HISS gives a neutral Ga vacancy defect (VGa) (3-fold site) in monoclinic Zr2Cu2Ga3 [P21/m] (28-site supercell) a density of states within about 0.4 eV of the Fermi level of 0.334 states/eV per atom. HSE06 predicts that orthorhombic Ir6CoGa5 [Immm] has a computed band gap of 0.00 eV.